First-principles data

Formula & Symmetry & Theory & Remark & Bulk modulus K [GPa] \\
\hline
Ba$_{3}$GaO & Pm$\bar{3}$m & DFT (PBEsol) & - & 37 \\
Sn3Ge11 & R3m & PET-OMAD-S (machine-learned potential) & - & 56 \\
BaCuInSn & R3m & DFT (PBEsol) & - & 46 \\
NbSi$_{2}$Ti & C2/m & PET-MAD-S 1.6 (machine-learned potential) & - & 137 \\
AgAuZn$_{2}$Zr$_{2}$ & P$\bar{6}$m2 & DFT (PBEsol) & - & 127 \\
AgCuIn$_{2}$SSe$_{3}$ & P1 & MACE-MPA-0 (machine-learned potential) & - & 48 \\
AgBa$_{2}$Zn$_{3}$ & R$\bar{3}$m & DFT (PBEsol) & - & 39 \\
BaPbSe$_{2}$ & R$\bar{3}$m & PET-OMat-S (machine-learned potential) & - & 41 \\
BaLaCuS4 & I4mm & MACE-MPA-0 (machine-learned potential) & - & 62 \\
AgSe$_{3}$SrY & Cmcm & DFT (PBEsol) & - & 50 \\
CNbTi & Pmmn & DFT (PBEsol) & - & 194 \\
CSi$_{4}$Sn & Imm2 & hybrid DFT (HSE06) & - & 106 \\
Ti4RuPtSi4 & C2/m & PET-MAD-S 1.6 (machine-learned potential) & - & 161 \\
Al$_{2}$PbS$_{4}$ & I422 & HISS & - & 45 \\
Mo3Rh2Ni & P-6m2 & HSEsol & - & 297 \\
I$_{6}$Pb$_{2}$Zn & P$\bar{3}$1m & PET-OMAD-S+D3(BJ) (machine-learned potential) & - & 19 \\
H$_{6}$PtZn & R$\bar{3}$ & hybrid DFT (HSE06) & - & 29 \\
Ga$_{3}$La$_{2}$Mg & P4/mmm & DFT (PBEsol) & - & 57 \\
BaZrN2 & P4/nmm & DFT (r2SCAN) & - & 108 \\
Po$_{3}$SSr$_{4}$ & Pm$\bar{3}$m & DFT (PBEsol) & - & 35 \\
AlGaSb$_{2}$ & R3m & DFT (PBEsol) & - & 50 \\
Ga4Br3Cl & Cm & PET-MAD-S 1.6+D3(BJ) (machine-learned potential) & doubtful: it relaxed to a cell whose proportions differ from the given one's by over 8% & 19 \\
AlNbMo4 & P-3m1 & HSEsol & - & 238 \\
Cu$_{2}$In$_{3}$Sc & P6/mmm & PET-OMat-S (machine-learned potential) & - & 73 \\